{"formula": "Langmuir–Hinshelwood step HCOOH* + O* → HCOO* + OH* on the (110) surface of Mo precovered with 6.2 O per nm²", "case": "surface cell area 1.12 nm²", "xc": "RPBE//rev-vdW-DF2", "remark": "not checked against measurements; the layer rearranges into a higher form than its reference, and a lower one may exist", "reaction energy with each species adsorbed separately [eV]": -0.50}
{"formula": "the reaction HF* → F* + H* on Mo/Si-terminated tetragonal MoSi2(110)", "xc": "optB88-vdW//rev-vdW-DF2", "remark": "not checked against measurements", "reaction energy with each species adsorbed separately [eV]": -1.01}
{"formula": "a-SiN:H with 20 at.% H (Si₄₄N₆₂H₂₆ model)", "case": "reaction Si-H + CH3OH → Si-OCH3 + H2 of one molecule with one Si-H bond, lowest-lying among such bonds considered", "xc": "r²SCAN on r²SCAN+rVV10 geometries", "remark": "the same calculation in r2SCAN+rVV10 missed its lab check on reaction energies; the glass is a bond-switching model", "energy change on reaction (starting from the free gas and the empty glass, by-product lost to the gas phase, negative if energetically favoured) [eV]": -1.24}
{"formula": "bare Ru(0001)", "case": "reaction AlMe3 → AlMe2* + Me* (AlMe3 = trimethylaluminium) at a full inhibitor layer of (dimethylamino)trimethylsilane (bound by SiMe3(NMe2) → SiC5H14N* + ½ H2; 1.9 per nm²), less one molecule per cell,, 1.57 nm² cell", "xc": "rev-vdW-DF2//r²SCAN+rVV10", "remark": "not checked against measurements", "reaction energy with the products still adsorbed, referenced to the separated reactants [eV]": -1.90}
{"formula": "bare W(110) surface", "case": "reaction Zr(NMe2)4 → C8H23N4Zr* + H* (by C-H scission; Zr(NMe2)4 = tetrakis(dimethylamido)zirconium) at a full inhibitor layer of bis(dimethylamino)dimethylsilane (bound by SiMe2(NMe2)2 → SiC4H12N* + C2H6N*; 1.3 per nm²), 1.48 nm² supercell", "xc": "r²SCAN+rVV10", "remark": "not checked against measurements; other bonds change too", "reaction energy with the products still adsorbed, referenced to the separated reactants [eV]": -0.35}
{"formula": "surface reaction IrH(CO)_ads → IrH_ads + CO_ads over Ir(111)", "xc": "rev-vdW-DF2", "remark": "this method puts whole depositions too far uphill", "reaction energy with each species adsorbed separately [eV]": 0.19}
{"formula": "cyclo[CCHCHCHCH]* → cyclo[CCCHCHCH]* + H* on Al/Rh-terminated RhAl(110)", "xc": "optB88-vdW//rev-vdW-DF2", "remark": "not checked against measurements", "reaction energy with each species adsorbed separately [eV]": -0.07}
{"formula": "SiH₄* dissociation to SiH₃* + H* on Cl/Rh(111) with 4.0 Cl atoms/nm²", "case": "surface cell area 1.01 nm²", "xc": "optB88-vdW//rev-vdW-DF2", "remark": "not checked against measurements; an adsorbed state may be short-lived; it may split as it lands", "reaction energy with each species adsorbed separately [eV]": -1.46}
{"formula": "dissociation of adsorbed AlI₂ into adsorbed AlI and I on the Al/Co-terminated CoAl(110) surface", "xc": "optB88-vdW//rev-vdW-DF2", "remark": "this method puts whole depositions too far uphill; a bond is so stretched that an adsorbate may be little more than its pieces", "reaction energy with each species adsorbed separately [eV]": -0.17}
{"formula": "amorphous organosilica (SiCOH) with a quarter of its siloxane linkages replaced by Si-CH₂-Si (represented by Si₃₂C₁₆O₄₈H₃₂)", "case": "reaction Si-C + HCl → Si-Cl + H-C of one molecule with one Si-C bond, single site chosen for a low-energy transition state: bond length 1.87 Å, Si under attack with 2 O and 2 C neighbors, departing C with 2 H and 2 Si neighbors and angles to the bond of 108°, 108° and 120°", "xc": "r²SCAN+rVV10", "remark": "this method missed its lab check on reaction energies; the glass is a bond-switching model", "reaction energy ΔE referenced to the isolated molecule and the bare glass, negative if favorable [eV]": -0.02}
{"formula": "otherwise clean GaAs(001)-c(4×4)α", "case": "reaction H* + H* → H2(g) (recombinative desorption) at the two atoms of one dimer (Ga-H and As-H), middle dimer of the dimer group, 1.28 nm² slab cell", "xc": "rev-vdW-DF2//r²SCAN+rVV10", "remark": "not checked against measurements; the surface rearranged as it relaxed", "energy change of reaction, final state = separated products [eV]": -0.12, "E_rxn, adsorbed final state, no desorption [eV]": -0.17, "energy needed to release the adsorbed product into the gas phase [eV]": 0.05}
{"formula": "OH-terminated a-MoO₃ (4.1 OH/nm²) as a model for molybdenum native oxide", "case": "reaction O-H* + MoO2(acac)2 → O-MoO(OH)(acac)2* (MoO2(acac)2 = bis(acetylacetonato)dioxomolybdenum), 1.46 nm² supercell", "xc": "r²SCAN+rVV10", "remark": "not checked against measurements; one patch of a glass that a learned potential made", "reaction energy with the products still adsorbed, referenced to the separated reactants [eV]": -0.77}
{"formula": "MgF₂ (110)", "case": "ligand transfer F* + BCl3 → Cl* + BFCl2, which hands Cl to a top Mg atom (originally bonded to 5 F), 1.58 nm² surface cell", "xc": "HSE06-D3(BJ)//r²SCAN+rVV10", "remark": "not checked against measurements; the ligand ends on another atom", "net reaction energy including product desorption, relative to the separated reactants [eV]": -0.31}
{"formula": "SiH₃Cl(a) → SiH₂Cl(a) + H(a) on Si-terminated C54-TiSi₂(111) with 8.8 atoms/nm² of predeposited Si", "case": "surface cell area 1.36 nm²", "xc": "r²SCAN+rVV10//rev-vdW-DF2", "remark": "not checked against measurements", "reaction energy with each species adsorbed separately [eV]": -0.69}
{"formula": "hydroxylated α-Al₂O₃(0001) surface (15.3 bridging OH nm⁻²)", "case": "reaction O-SiMe3* + H2O → O-H* + SiMe3(OH) (inhibitor's displacement; following O-H* + SiMe3(NMe2) → O-SiMe3* + HNMe2; the grafted Si is bonded to one O of the surface), 1.37 nm² surface cell", "xc": "r²SCAN+rVV10", "remark": "not checked against measurements; other bonds change too", "overall reaction energy, from separated reactants to separated products [eV]": 0.13, "reaction energy from separated reactants to adsorbed products, before desorption [eV]": -0.75, "energy needed to release the adsorbed product into the gas phase [eV]": 0.87}
{"formula": "monoclinic ZrO₂(1̄11), hydroxylated (4.5 bridging OH per nm²)", "case": "reaction O-H* + Ru(EtCp)2 → O-Ru(EtCp)* + EtCpH (Ru(EtCp)2 = bis(ethylcyclopentadienyl)ruthenium) at a full inhibitor layer of acetylacetone (enol) (bound by Hacac + OH* → C5H7O2* + H2O; 3.0 per nm²), less one molecule per cell,, 1.33 nm² supercell", "xc": "optB88-vdW//r²SCAN+rVV10", "remark": "not checked against measurements; the reference layer relaxed to a lower form", "reaction energy with the products still adsorbed, referenced to the separated reactants [eV]": 0.69, "energy of the separated products relative to the separated reactants [eV]": 1.10}
{"formula": "formation of MoNCl* and H* from Mo(NH)Cl* on the Mo/N-terminated β-Mo₂N(001) slab", "xc": "rev-vdW-DF2", "remark": "this method puts whole depositions too far uphill", "reaction energy with each species adsorbed separately [eV]": 0.04}
{"formula": "CH₃C(O)CHC(O)CH₂O + O → CH₃C(O)CHC(O)CHO + OH reaction with all species adsorbed on Cu(111)", "xc": "rev-vdW-DF2", "remark": "not checked against measurements", "reaction energy with each species adsorbed separately [eV]": -0.19}
{"formula": "BHOC(CH₃)(CHC(CH₃)(O))* → acac* + BH* on Co(0001)", "case": "acac: acetylacetonate", "xc": "rev-vdW-DF2", "remark": "not checked against measurements", "reaction energy with each species adsorbed separately [eV]": 0.55}
{"formula": "the reaction SiHCH3* → CH3* + SiH* on Si-terminated PtSi(011) (axes b < a < c)", "xc": "RPBE//rev-vdW-DF2", "remark": "not checked against measurements", "reaction energy with each species adsorbed separately [eV]": -0.43}
{"formula": "C₂H₂ + O → CHC + OH reaction with all species adsorbed on Ni(111)", "xc": "rev-vdW-DF2", "remark": "not checked against measurements", "reaction energy with each species adsorbed separately [eV]": 0.54}
{"formula": "H-terminated Ge(001)-(2×1) with a single C atom as the dimer partner of the first atom", "case": "reaction H* + H* → H2(g) (recombinative desorption) at neighbouring atoms of two dimers in one row (Ge-H and Ge-H), 2.56 nm² surface cell", "xc": "r²SCAN+rVV10", "remark": "not checked against measurements", "energy change of reaction, final state = separated products [eV]": 1.62, "E_rxn, adsorbed final state, no desorption [eV]": 1.54, "energy needed to release the adsorbed product into the gas phase [eV]": 0.08}
{"formula": "CH₃NCH₂(ads) → CH₃NCH(ads) + H(ads) on Si-terminated TaSi₂(101̄2)", "xc": "rev-vdW-DF2", "remark": "not checked against measurements", "reaction energy with each species adsorbed separately [eV]": 0.04}
{"formula": "bare TiN(100) slab", "case": "reaction MoO2Cl2 → MoO2Cl* + Cl*, 1.16 nm² supercell", "xc": "rev-vdW-DF2//r²SCAN+rVV10", "remark": "not checked against measurements", "reaction energy with the products still adsorbed, referenced to the separated reactants [eV]": -3.53}
{"formula": "Al(N(CH₃)₂)* dissociating to Al* + N(CH₃)₂* on Al₃Sc(111) terminated by both Al and Sc", "xc": "RPBE//rev-vdW-DF2", "remark": "this method puts whole depositions too far uphill", "reaction energy with each species adsorbed separately [eV]": 0.49}
{"formula": "dissociation of adsorbed AlClI₃ into AlI₃* and Cl* on Al-terminated θ-CuAl₂(001)", "xc": "optB88-vdW//rev-vdW-DF2", "remark": "this method puts whole depositions too far uphill; an adsorbate has partly split", "reaction energy with each species adsorbed separately [eV]": -0.25}
{"formula": "the reaction HBr* + O* → OH* + Br* on Si-terminated Mo3Si(110)", "xc": "optB88-vdW//rev-vdW-DF2", "remark": "not checked against measurements", "reaction energy with each species adsorbed separately [eV]": -1.02}
{"formula": "otherwise clean Ge(001)-2×1, strained by +1.5% in its plane", "case": "reaction SiH2* → SiH* + H* (decomposition of an adsorbed fragment; the group's H moves to a surface Ge atom that is bonded to its site) bridging neighbouring atoms of two dimers in one row (Ge and Ge), 2.64 nm² cell", "xc": "HSE06-D3(BJ)//r²SCAN+rVV10", "remark": "not checked against measurements; a state with two lone dangling bonds may have a lower, spin-polarized form", "net energy change on reaction, ΔE [eV]": 0.29}
{"formula": "non-crystalline SiO₂ with 4.1 surface OH groups per square nanometer", "case": "reaction [C7H17NO2Si]H* + MoCl5 → [C7H17NO2Si]MoCl4* + HCl at a full inhibitor layer of (3-aminopropyl)triethoxysilane (bound by APTES + H* → SiC7H18NO2* + C2H6O; 1.4 per nm²), 1.45 nm² supercell", "xc": "r²SCAN+rVV10", "remark": "not checked against measurements; one patch of a glass that a learned potential made; the slab has a lower form", "reaction energy with the products still adsorbed, referenced to the separated reactants [eV]": -0.54}
{"formula": "H-terminated Si(001)-(2×1) under +3.0% biaxial strain", "case": "reaction Sn (second layer) + Si (top layer) → Sn (top layer) + Si (second layer) (direct exchange between the top two layers; the two bonded atoms swap places directly, with no adatom or vacancy to help), 2.51 nm² surface cell", "xc": "rev-vdW-DF2//r²SCAN+rVV10", "remark": "not checked against measurements", "net energy change on reaction, ΔE [eV]": 0.14}
{"formula": "H-covered Si(111)", "case": "reaction H* + H* → H2(g) (recombinative desorption) at two neighbouring top atoms (Si-H and Ge-H), 1.15 nm² surface cell", "xc": "HSE06-D3(BJ)//r²SCAN+rVV10", "remark": "not checked against measurements", "energy change of reaction, final state = separated products [eV]": 2.07, "E_rxn, adsorbed final state, no desorption [eV]": 2.01, "energy needed to release the adsorbed product into the gas phase [eV]": 0.07}
{"formula": "a-Si₃N₄ surface bearing 4.3 NH₂ groups and 4.3 NH groups per nm²", "case": "reaction [CHO2]* + Ru(tmm)(CO)3 → [CHO2]Ru(tmm)(CO)2* + CO (Ru(tmm)(CO)3 = tricarbonyl(trimethylenemethane)ruthenium) at a full inhibitor layer of HCOOH (bound by HCOOH + NH2* → CHO2* + NH3; 4.3 per nm²), 1.16 nm² supercell", "xc": "ωB97M-V//r²SCAN+rVV10", "remark": "not checked against measurements; its edge-sharing tetrahedra may be unusually reactive; one patch of a glass that a learned potential made; the slab has a lower form", "reaction energy with the products still adsorbed, referenced to the separated reactants [eV]": 0.40, "energy of the separated products relative to the separated reactants [eV]": 0.65}